crystal  symmetry  system  theory  surface energy [J m-2]
Ca2Ni3Si2  Pmma  (0 0 1) surface, spin polarisation off  r2SCAN  1.08
Ta2V3Ge  P63/mmc  (11-21) surface  r2SCAN  2.57
Ti5NbC4  C2/m  (001) surface  r2SCAN  2.26
ScCo3C  Pm-3m  (1 1 1) surface  r2SCAN  2.30
2H-CuAlO2  -  (10-10) surface  r²SCAN+U+rVV10  1.37
Ag16Zn8CrSn7Te8S24  Cm  (1 1 0) surface  r²SCAN+rVV10  0.62
Ti2FeRu4RhB2  P4/mbm  (3 1 0) surface  r2SCAN  2.69
Li5MgPb3  P63/mcm  (11-22) surface  r2SCAN  0.52
pyrochlore Y2Ti2O7  -  (1 0 0) surface  r²SCAN+rVV10  2.04
Ta2Si  Fddd  (131) surface  r2SCAN  2.76
Hf3CuGa3  C2/m  (1 0 0) surface  r2SCAN  2.03
Ba7Al4Ge9  Fmm2  (1 0 1) surface  r2SCAN  0.62